Calculated properties

| crystal | symmetry | system | functional | remark | result | lab value |
|---|---|---|---|---|---|---|
| Cr₃VO₄Br₄ | - | 2D form | PBE+rVV10L+U | doubtful | net moment 0.9 μB per atom | - |
| Al₂ScN₃ | #164 | neutral Al_Sc defect, supercell size: 36 atoms | PBE | doubtful | calculated widest gap near the Fermi level 2.181 eV | - |
| Sn₃HfO₈ | #12 | - | HSE06@PBE | - | calculated widest gap near the Fermi level 3.367 eV; calculated gap between filled and empty levels 3.367 eV | - |
| Cu₂ZnO₃ | #59 | - | LDA+U | - | calculated band gap 0.0 eV | - |
| PdPtGe₂ | #31 | (010)-oriented surface, 17.4 Å slab | PBE | - | work function 4.6 eV | - |
| VMoTe₄ | #187 | - | rev-vdW-DF2 | - | density of states within about 0.4 eV of the Fermi level 0.365 states/eV per atom; spin polarisation near the Fermi level -17.52 %; largest spin moment on one atom 0.844 μB | - |
| hafnium oxide (HfO₂) | - | (100) thin film, t ≈ 12 Å, outermost O atoms replaced with S | WC | - | ionization potential 6.6 eV | - |
| AuNa₂ | #140 | - | r2SCAN+D3(BJ) | doubtful | density of states within about 0.2 eV of the Fermi level 0.305 states/eV per atom | - |
| lanthanum tantalate (LaTaO₄) | #13 | (010)-oriented surface, 17.0 Å slab | vdW-DF-C09 | - | calculated band gap 3.8 eV | - |
| Hf₃CN₂ | #164 | - | PET-OMAD-S (machine-learned potential) | - | bulk modulus 252 GPa | - |
| hexagonal gallium phosphide | - | (112̄0)-oriented surface, 7.8 Å slab | PBEsol+D3(BJ) | - | ionization potential 5.5 eV | GaP (F-43m): ionisation energy 6 eV (approximate) |
| Hf₈C₅ | #166 | - | r²SCAN | - | lattice constant a 6.543 Å; lattice constant c 15.96 Å | - |
| E-phase NiTiSi | - | (010)-oriented surface, 3.6 Å slab | PBEsol | - | surface energy 2.5 J/m² | - |
| GeSi3 | Cmcm | P substituting for Si (next to 1 Ge and 3 Si), 1 in 24 | PBE | doubtful: it includes the strain energy of another functional's geometry | substitution energy 0.3 eV | - |
| AlIn₂SbAs₂ | #156 | (112̄0)-oriented surface, 8.7 Å slab | PBE+D3(BJ) | - | ionization potential 4.9 eV | - |
| CdPbSTe | R3m | (11-20) surface, 6.3 Å film | r²SCAN | - | calculated smallest direct gap 2.370 eV | - |
| cubic diamond (carbon) | - | - | HSE03 | - | calculated band gap 5.1 eV | band gap 5.5 eV (diamond, 298 K) |
| Fe | - | (0001) film, about 10 Å thick, with Co for the outermost Fe | PBE | doubtful | work function 5.1 eV | - |
| LiGeTaO₅ | #15 | Co_Li defect, on 1 of 4 sublattice sites | PBE+U | doubtful | calculated widest gap near the Fermi level 0.937 eV | - |
| Ir₂FeMnLaAs₁₂ | #2 | - | PET-OMat-S (machine-learned potential) | - | shear modulus (Hill average) 94.55 GPa; Young's modulus (Hill average) 224.9 GPa; highest zone-centre vibration of the computed cell 331.9 cm⁻¹; energy of mixing from LaMn2Ir2As12 and LaFe2Ir2As12 in the C2/m structure -1.178 meV/atom | - |
| ordered Hf₀.₅Ti₀.₅O₂ | #119 | (100)-oriented surface, 3.9 Å slab | PBE | - | mean distance to the nearest neighbour 1.904 Å; distance between the film's outermost nuclei 3.247 Å; shortest distance between two atoms 1.789 Å | - |
| Cd2AsI | R3m | (11-20) surface, 4.5 Å film | PBE | doubtful: it includes the strain energy of another functional's geometry | surface energy 0.2 J/m² | - |
| ordered Ti₀.₅Hf₀.₅WSi₂ | #25 | - | LDA | - | lattice constant a 2.968 Å; lattice constant b 7.915 Å; lattice constant c 5.115 Å | - |
| ordered GaSe₀.₅S₀.₅ | #186 | - | r2SCAN+D3(BJ) | - | hole mass (harmonic mean over directions) 0.404 m_e | - |
| CrB-type PtZr | - | - | PBEsol | - | density of states within about 0.2 eV of the Fermi level 0.440 states/eV per atom | - |
| HfCoIrSi2 | Cmme | - | PBEsol | - | net moment 0.0 μB per atom | - |
| Al₇P₆As | #8 | neutral V_Al defect (site 4 of 7), supercell size: 42 atoms | PBEsol | - | mean outward shift of the defect site's first shell of neighbours -0.224 Å; largest shift of a host atom 0.441 Å | - |
| NaLi2Ga3S3Se3 | P31m | - | PBE | - | density 4.171 g/cm³; mean distance to the nearest neighbour 2.594 Å; lattice constant a 6.394 Å; lattice constant c 6.512 Å; mean distance from Li to its 8 nearest neighbours 2.911 Å; mean distance from Na to its 8 nearest neighbours 2.938 Å | - |
| LiCsTeO₄ | #82 | (100)-oriented surface, 6.0 Å slab | PBE | - | surface energy 0.2 J/m² | - |
| ordered InSe₀.₇₅S₀.₂₅ | #8 | - | PBE+D3(BJ) | - | mean electron mass 0.08 electron masses | - |
| rocksalt lead selenide | - | (110)-oriented surface, 17.5 Å slab | HSE06@PBE | - | calculated band gap 1.1 eV | bulk PbSe (cubic, Fm-3m): band gap 0.28 eV (298 K) |
| LaNaOSe | #160 | - | PBE+D3 | doubtful: it includes the strain energy of another functional's geometry | energy of formation -2.2 eV per atom | - |